Computed values

formula, symmetry, functional, mean distance from Ir to its 10 nearest neighbours [Å]
CoIr₂Ni₅Si₈, "Pm, monoclinic", DFT (r2SCAN), 2.570